Relaxed structures from a DFT study of an ordered monolayer of the sulfonic acid C8H18O3S (R-SO3H → RSO3* + ½ H2, R = octyl) on bare Au(111)

They can include metastable forms, forms that only their symmetry keeps from distorting, and reference structures, such as a clean host or a free molecule. Many lattices were held, and may come from another functional. Learned potentials proposed many of the starting structures, and made any amorphous part.

A slab (12 Au, 8 C, 17 H, 3 O and 1 S atoms), relaxed in rev-vdW-DF2 with the first 6 atoms held:
41
Lattice="0 5.0219 0 -4.3491 -2.5109 0 0 0 42" pbc="T T F"
Au -1.45 -0.837 1
Au -2.899 1.674 1
Au 0 1.674 1
Au -2.899 -1.674 3.367
Au -1.45 0.837 3.367
Au 0 3.348 3.367
Au -2.901 -0.008 5.75
Au -0.008 0.001 5.761
Au -1.451 2.512 5.762
Au -2.901 1.683 8.08
Au -0.018 1.656 8.12
Au -1.442 4.17 8.154
O -2.962 1.481 10.338
O -4.193 -0.67 10.453
O -1.73 -0.638 10.697
S -2.995 0.094 10.882
C -3.244 0.376 12.632
H -2.071 2.177 12.576
H -4.249 0.828 12.676
H -3.277 -0.619 13.107
H -1.206 0.783 13.24
C -2.186 1.296 13.233
C -2.581 1.732 14.646
H -3.576 2.218 14.607
H -1.44 3.571 14.636
H -2.708 0.843 15.294
C -1.585 2.692 15.294
H -0.593 2.204 15.368
H -3.018 -1.367 16.596
H -0.882 -0.024 16.71
C -2.03 3.161 16.679
H -2.191 2.279 17.329
H -0.059 3.62 17.447
C -1.047 4.114 17.357
H -2.492 0.057 18.641
C -1.512 -0.447 18.739
H -0.336 1.39 18.826
C -0.52 0.486 19.43
H -1.692 3.688 19.374
H -3.897 2.499 19.579
H -0.887 0.808 20.417

A slab (12 Au, 8 C, 17 H, 3 O and 1 S atoms), relaxed in rev-vdW-DF2 with the first 6 atoms held:
41
Lattice="0 5.0219 0 -4.3491 -2.5109 0 0 0 42" pbc="T T F"
Au -1.45 -0.837 1
Au -2.899 1.674 1
Au 0 1.674 1
Au -2.899 -1.674 3.367
Au -1.45 0.837 3.367
Au 0 3.348 3.367
Au -4.346 -2.508 5.761
Au -2.89 -0.005 5.751
Au -1.439 2.515 5.761
Au -4.345 -0.845 8.123
Au -2.878 1.694 8.083
Au -1.417 4.179 8.153
O -2.933 1.489 10.351
O -4.153 -0.668 10.47
O -1.686 -0.631 10.656
S -2.95 0.096 10.878
C -3.151 0.354 12.637
H -1.958 2.142 12.58
H -4.151 0.813 12.711
H -3.183 -0.647 13.1
H -1.1 0.733 13.219
C -2.074 1.257 13.23
H -3.439 2.175 14.63
H -1.291 3.512 14.65
C -2.447 1.682 14.653
H -2.573 0.788 15.294
C -1.44 2.63 15.303
H -0.453 2.133 15.372
H -2.864 -1.426 16.611
H -0.722 -0.096 16.721
C -1.878 3.096 16.691
H -2.044 2.213 17.339
C -0.89 4.043 17.369
H -4.253 1.034 17.457
H -2.326 -0.004 18.656
C -1.348 -0.513 18.752
H -0.165 1.318 18.817
C -0.348 0.42 19.43
H -1.528 3.626 19.392
H -3.726 2.431 19.578
H -0.706 0.755 20.417

A slab (12 Au, 8 C, 17 H, 3 O and 1 S atoms), relaxed in rev-vdW-DF2 with the first 6 atoms held:
41
Lattice="0 5.0219 0 -4.3491 -2.5109 0 0 0 42" pbc="T T F"
Au -1.45 -0.837 1
Au -2.899 1.674 1
Au 0 1.674 1
Au -2.899 -1.674 3.367
Au -1.45 0.837 3.367
Au 0 3.348 3.367
Au -1.424 2.498 5.742
Au -2.886 -0.008 5.759
Au -4.336 2.506 5.763
Au -4.254 -0.886 8.133
Au -2.829 1.566 8.112
Au -1.318 4.184 8.118
O -2.133 2.909 9.973
O -0.035 1.742 10.511
S -1.174 2.507 11.09
H -2.309 0.507 11.5
O -0.79 3.661 11.877
C -2.155 1.421 12.096
H -3.121 1.94 12.181
H -0.566 0.625 13.338
C -1.549 1.108 13.459
H -2.701 -0.709 13.578
H -1.394 2.043 14.027
C -2.498 0.172 14.214
H -3.472 0.679 14.355
H -0.989 4.218 15.422
C -1.965 -0.299 15.565
H -3.137 2.908 15.598
H -1.763 0.574 16.217
C -2.935 -1.251 16.263
H -3.911 -0.741 16.391
H -1.483 2.74 17.498
H -3.648 1.459 17.616
C -2.454 3.26 17.62
H -2.257 -0.904 18.291
C -3.454 2.317 18.287
H -0.075 0.328 18.392
H -2.04 1.263 19.573
C -2.994 1.812 19.653
H -3.734 1.131 20.104
H -2.836 2.65 20.352

A slab (28 Au, 16 C, 34 H, 6 O and 2 S atoms), relaxed in rev-vdW-DF2 with the first 14 atoms held:
86
Lattice="-2.8994 10.0437 0 -4.3491 -2.5109 0 0 0 42" pbc="T T F"
Au -4.349 -0.837 1
Au -1.45 -0.837 1
Au -2.899 1.674 1
Au -4.349 4.185 1
Au -1.45 4.185 1
Au -5.799 6.696 1
Au -2.899 6.696 1
Au -2.899 -1.674 3.367
Au -4.349 0.837 3.367
Au -1.45 0.837 3.367
Au -5.799 3.348 3.367
Au -2.899 3.348 3.367
Au -4.349 5.859 3.367
Au -2.899 8.37 3.367
Au -4.348 -2.481 5.726
Au -5.775 5.013 5.719
Au -2.888 5.016 5.746
Au -4.342 7.565 5.723
Au -2.903 0.031 5.765
Au -4.347 2.513 5.833
Au -1.465 2.532 5.804
Au -4.315 -0.828 8.119
Au -4.353 4.197 8.142
Au -5.759 6.69 8.076
Au -2.871 6.722 8.084
Au -4.328 9.135 8.106
Au -2.896 1.656 8.211
Au -1.465 4.18 8.207
O -0.609 0.134 10.063
O -4.257 4.769 10.325
O -2.819 1.169 10.494
O -1.784 4.475 10.47
H -2.458 7.088 10.831
S -1.655 0.469 11.127
S -3.038 4.83 11.217
H -0.744 2.561 11.553
C -2.916 6.561 11.69
H -3.954 6.913 11.801
O -2.03 -0.712 11.882
H -4.119 -1.279 12.236
C -0.789 1.637 12.155
O -3.208 4.047 12.421
H -6.013 6.324 12.535
H -5.427 3.866 12.818
C -2.102 6.754 12.965
H -2.477 2.158 13.412
C -6.419 5.719 13.37
H -4.929 1.36 13.477
C -1.418 1.884 13.52
H -3.106 8.587 13.522
H -2.557 6.158 13.774
H -1.362 0.964 14.128
C -4.995 0.515 14.189
H -5.37 8.094 14.251
H -3.954 0.191 14.378
H -4.549 5.683 14.465
C -5.602 5.976 14.636
C -5.68 7.435 15.086
H -4.629 2.935 15.332
H -2.299 3.888 15.276
H -6.739 7.687 15.294
H -5.97 5.32 15.449
C -1.272 3.535 15.485
H -1.897 -0.155 15.958
C -4.798 2.155 16.101
H -3.772 7.575 16.103
H -1.372 2.705 16.213
C -4.842 7.76 16.322
H -3.793 1.773 16.365
C -2.125 -0.841 16.795
H -3.192 -0.675 17.038
H -2.067 5.74 17.058
H -5.107 7.069 17.146
H -4.315 4.638 17.176
C -5.433 2.798 17.333
H -3.088 9.438 17.769
C -1.259 -0.483 18.001
C -4.557 3.887 17.951
H -5.645 2.021 18.093
H -1.415 0.562 18.318
H -3.589 3.445 18.252
H -6.166 5.041 18.866
H -4.388 8.911 18.862
C -5.206 4.577 19.149
H -4.559 5.369 19.561
H -5.413 3.857 19.958

A slab (28 Au, 16 C, 34 H, 6 O and 2 S atoms), relaxed in rev-vdW-DF2 with the first 14 atoms held:
86
Lattice="-2.8994 10.0437 0 -4.3491 -2.5109 0 0 0 42" pbc="T T F"
Au -4.349 -0.837 1
Au -1.45 -0.837 1
Au -2.899 1.674 1
Au -4.349 4.185 1
Au -1.45 4.185 1
Au -5.799 6.696 1
Au -2.899 6.696 1
Au -2.899 -1.674 3.367
Au -4.349 0.837 3.367
Au -1.45 0.837 3.367
Au -5.799 3.348 3.367
Au -2.899 3.348 3.367
Au -4.349 5.859 3.367
Au -2.899 8.37 3.367
Au -2.896 5.031 5.75
Au -5.784 5.055 5.725
Au -4.341 7.575 5.721
Au -4.344 -2.454 5.764
Au -2.887 0.032 5.758
Au -4.365 2.528 5.779
Au -1.433 2.541 5.782
Au -1.399 -0.782 8.098
Au -2.886 1.739 8.127
Au -4.368 4.275 8.102
Au -5.762 6.765 8.124
Au -2.89 6.777 8.09
Au -4.329 -0.781 8.193
Au -1.447 4.255 8.177
O -4.404 4.195 10.325
O -4.185 9.151 10.311
O -3.628 -0.062 10.363
O -1.927 3.915 10.41
H -2.56 6.518 10.856
S -2.546 -0.757 11.141
S -3.161 4.262 11.185
C -3.035 5.975 11.695
O -5.86 8.021 11.72
H -4.071 6.337 11.803
H -1.83 1.335 11.902
C -2.042 0.387 12.425
O -3.308 3.435 12.365
H -6.036 5.673 12.593
H -1.086 -0.027 12.788
H -5.567 3.201 12.842
C -2.232 6.121 12.982
H -3.988 1.015 13.112
C -6.496 5.076 13.4
C -3.072 0.564 13.533
H -3.172 7.991 13.523
H -2.718 5.529 13.777
H -3.346 -0.418 13.958
H -2.105 2.393 14.149
H -5.136 7.316 14.335
C -2.497 1.476 14.622
H -4.704 4.85 14.589
C -5.723 5.269 14.702
H -1.634 0.975 15.104
C -5.637 6.732 15.13
H -4.403 2.316 15.192
H -6.66 7.152 15.207
H -6.206 4.678 15.505
C -3.52 1.867 15.687
H -4.3 8.972 16.103
H -3.887 0.962 16.21
H -2.609 3.765 16.168
H -3.889 6.515 16.386
C -4.912 6.934 16.458
C -2.951 2.857 16.704
H -2.953 -1.224 16.932
C -4.83 8.398 16.886
H -2.045 2.424 17.172
H -5.422 6.35 17.248
H -4.856 3.672 17.327
C -3.941 3.259 17.796
H -3.045 5.178 18.223
H -3.112 8.171 18.208
C -4.131 8.592 18.23
H -4.267 2.356 18.35
H -1.148 -0.385 18.497
C -3.373 4.281 18.781
H -4.68 8.083 19.04
H -2.461 3.868 19.25
H -5.284 5.119 19.422
C -4.37 4.688 19.865
H -4.676 3.818 20.469
H -3.944 5.44 20.548

A slab (28 Au, 16 C, 34 H, 6 O and 2 S atoms), relaxed in rev-vdW-DF2 with the first 14 atoms held:
86
Lattice="-2.8994 10.0437 0 -4.3491 -2.5109 0 0 0 42" pbc="T T F"
Au -4.349 -0.837 1
Au -1.45 -0.837 1
Au -2.899 1.674 1
Au -4.349 4.185 1
Au -1.45 4.185 1
Au -5.799 6.696 1
Au -2.899 6.696 1
Au -2.899 -1.674 3.367
Au -4.349 0.837 3.367
Au -1.45 0.837 3.367
Au -5.799 3.348 3.367
Au -2.899 3.348 3.367
Au -4.349 5.859 3.367
Au -2.899 8.37 3.367
Au -2.898 0.035 5.744
Au -4.36 7.576 5.745
Au -4.35 -2.477 5.775
Au -4.371 2.555 5.769
Au -1.439 2.552 5.754
Au -2.897 5.047 5.752
Au -5.783 5.073 5.755
Au -4.371 -0.719 8.122
Au -1.429 -0.743 8.115
Au -2.901 1.761 8.112
Au -4.343 4.279 8.141
Au -2.897 6.795 8.104
Au -1.444 4.301 8.165
Au -5.782 6.754 8.164
O -1.633 -0.89 10.41
O -4.111 -0.816 10.429
O -1.735 3.927 10.411
O -4.194 4.315 10.399
O -5.819 7.057 10.611
S -2.893 -1.532 10.89
H -2.155 6.49 11.058
S -2.941 4.263 11.232
C -2.71 5.945 11.842
H -3.725 6.366 11.913
H -1.973 0.644 12.376
O -3.09 3.378 12.37
C -2.848 -1.313 12.665
H -3.661 0.686 12.88
H -5.434 5.412 12.934
C -2.706 0.161 13.046
H -4.88 8.135 12.993
H -3.766 -1.784 13.052
H -5.346 2.941 13.067
C -1.967 5.965 13.175
C -6.075 4.885 13.662
H -2.684 7.956 13.676
H -2.554 5.404 13.924
H -1.329 2.242 14.152
C -2.242 0.313 14.498
H -1.3 -0.255 14.64
H -2.961 2.333 14.782
C -2.013 1.773 14.885
H -4.451 6.842 14.863
H -4.504 4.358 15.052
C -5.449 4.934 15.057
H -2.977 -0.149 15.185
C -5.182 6.36 15.54
H -6.114 6.956 15.453
H -6.118 4.42 15.775
H -4.859 1.352 15.902
C -1.457 1.957 16.296
H -0.507 1.394 16.4
H -2.162 3.99 16.508
C -1.216 3.428 16.637
H -3.688 8.371 16.736
H -2.152 1.514 17.035
C -4.666 6.457 16.976
H -3.729 5.875 17.072
H -5.355 8.478 17.306
C -4.418 7.9 17.421
H -4.077 3.067 17.646
H -5.392 5.981 17.662
C -5.032 1.148 18.051
H -4.091 0.581 18.182
H -5.732 3.2 18.272
C -4.794 2.626 18.357
H -1.397 3.236 18.782
C -3.921 8.016 18.861
H -2.975 7.468 19.001
H -3.745 9.066 19.143
H -4.399 2.778 19.373
H -4.654 7.596 19.568

A slab (16 Au, 8 C, 17 H, 3 O and 1 S atoms), relaxed in rev-vdW-DF2 with the first 8 atoms held:
45
Lattice="-2.8994 5.0219 0 -4.3491 -2.5109 0 0 0 42" pbc="T T F"
Au -4.349 -0.837 1
Au -1.45 -0.837 1
Au -5.799 1.674 1
Au -2.899 1.674 1
Au -2.899 -1.674 3.367
Au -4.349 0.837 3.367
Au -1.45 0.837 3.367
Au -2.899 3.348 3.367
Au -5.783 0.018 5.741
Au -4.355 2.532 5.732
Au -2.9 0.004 5.759
Au -0.021 0.016 5.779
Au -4.355 -0.755 8.137
Au -1.412 -0.777 8.148
Au -5.783 1.726 8.122
Au -2.887 1.738 8.092
O -4.731 3.567 10.303
O -4.164 -0.573 10.377
H -2.203 1.226 11.148
S -2.963 -0.987 11.189
C -2.377 0.51 11.971
O -6.193 3.044 12.193
H -1.393 0.245 12.394
H -4.328 1.258 12.559
H -2.64 3.098 12.783
C -3.341 1.064 13.015
C -2.776 2.363 13.6
H -3.484 0.315 13.815
H -1.765 2.17 14.009
H -4.671 3.152 14.281
H -2.918 4.984 14.41
C -3.659 2.973 14.69
C -3.086 4.278 15.246
H -3.787 2.243 15.514
H -6.434 1.576 15.679
H -4.73 -0.575 15.945
H -2.084 0.09 15.876
C -1.074 -0.079 16.298
C -4.857 -1.261 16.804
H -3.842 -1.43 17.208
H -4.113 4.255 17.155
H -2.401 2.098 17.49
C -1.381 1.916 17.868
H -5.313 0.375 18.184
H -1.468 1.28 18.764

A slab (16 Au, 8 C, 17 H, 3 O and 1 S atoms), relaxed in rev-vdW-DF2 with the first 8 atoms held:
45
Lattice="-2.8994 5.0219 0 -4.3491 -2.5109 0 0 0 42" pbc="T T F"
Au -4.349 -0.837 1
Au -1.45 -0.837 1
Au -5.799 1.674 1
Au -2.899 1.674 1
Au -2.899 -1.674 3.367
Au -4.349 0.837 3.367
Au -1.45 0.837 3.367
Au -2.899 3.348 3.367
Au -0.006 0.012 5.743
Au -4.348 2.511 5.735
Au -2.908 0.006 5.758
Au -1.449 2.495 5.772
Au -4.378 -0.838 8.148
Au -1.442 -0.826 8.117
Au -5.808 1.699 8.108
Au -2.916 1.709 8.121
O -3.491 -0.796 10.291
O -3.149 1.672 10.362
S -3.344 0.417 11.178
H -5.657 0.763 11.172
C -4.924 0.623 11.987
O -2.297 0.232 12.162
H -5.135 -0.353 12.455
H -4.652 2.718 12.479
H -2.721 4.639 12.774
C -4.942 1.779 12.981
C -6.343 1.928 13.585
H -4.201 1.588 13.779
H -2.303 3.479 14.042
H -3.2 -1.028 14.172
H -1.303 0.861 14.398
C -3.526 -1.98 14.63
C -0.58 0.691 15.218
H -5.702 2.836 15.445
H -0.891 -0.258 15.696
H -4.708 0.265 15.763
H -2.799 2.199 15.963
C -5.036 -0.683 16.234
C -2.097 2.008 16.798
H -4.329 -0.864 17.068
H -2.428 1.059 17.259
H -6.23 1.59 17.376
C -2.193 3.141 17.819
H -3.222 3.264 18.195
H -5.888 0.436 18.685

A slab (16 Au, 8 C, 17 H, 3 O and 1 S atoms), relaxed in rev-vdW-DF2 with the first 8 atoms held:
45
Lattice="5.7987 0 0 2.8994 5.0219 0 0 0 42" pbc="T T F"
Au 2.899 1.674 1
Au 5.799 1.674 1
Au 4.349 4.185 1
Au 7.248 4.185 1
Au 1.45 0.837 3.367
Au 4.349 0.837 3.367
Au 2.899 3.348 3.367
Au 5.799 3.348 3.367
Au 5.792 0.016 5.737
Au 4.334 2.542 5.728
Au 7.242 2.529 5.722
Au 2.895 0.008 5.762
Au 2.877 1.732 8.11
Au 5.77 1.738 8.091
Au 4.327 4.247 8.139
Au 7.215 4.261 8.12
O 7.519 3.678 10.295
O 4.165 4.175 10.406
H 5.519 1.346 11.002
S 2.886 4.035 11.189
C 5.415 0.641 11.849
H 4.349 0.604 12.133
O 3.014 3.083 12.271
H 1.568 1.057 12.697
H 5.997 3.149 12.763
C 6.313 1.028 13.022
C 5.899 2.397 13.569
H 0.43 0.258 13.81
H 4.824 2.377 13.824
H 6.4 4.951 14.402
H 1.984 2.833 14.543
C 6.705 2.845 14.787
C 6.3 4.245 15.252
H 5.224 4.248 15.516
H 6.56 2.122 15.613
H 3.92 1.844 15.972
H 8.19 4.761 16.179
C 7.111 4.776 16.435
C 3.807 1.172 16.844
H 2.729 1.182 17.092
H 6.994 4.095 17.301
H 5.689 1.731 17.798
C 4.609 1.719 18.023
H 4.308 2.75 18.274
H 4.466 1.099 18.923
